With EAM (force field), we obtain for the (110) facet of PtAg [P4/nmm] (5.9 Å thick layer) a γ_surf of 1.58 J/m². Calculations on the (100) facet of AuSnSb₂ [Cmmm] (11.8 Å thick layer) with LDA (remark: doubtful: it includes the strain energy of another functional's geometry) yield a γ_surf of 0.48 J/m². With HSE06, we obtain for the (110) facet of Ga₂GeTe [I4̄2d] (4.2 Å thick layer) a γ_surf of 0.45 J/m². Calculations on the (101̄0) facet of Sc₂RhGa₃ [P6₃/mmc] (9.1 Å thick layer) with HSE06 (remark: doubtful: it includes the strain energy of another functional's geometry) yield a γ_surf of 1.35 J/m². With Stillinger-Weber (force field), we obtain for the (010) facet of Cd₅S₃Se₂ [Cm] (8.4 Å thick layer) a γ_surf of 0.85 J/m². Calculations on the (110) facet of CaMgGa₂ [Fm3̄m] (4.9 Å thick layer) with LDA (remark: doubtful: it includes the strain energy of another functional's geometry) yield a γ_surf of 0.87 J/m². Calculations on the (110) facet of MnIr₄ [I4/m] (12.7 Å thick layer) with SevenNet-l3i5 (machine-learned potential) (remark: not the ground state) yield a γ_surf of 2.81 J/m². Calculations on the (110) facet of Ti₂TaMo₃ [P4mm] (4.4 Å thick layer) with PBEsol yield a γ_surf of 2.60 J/m².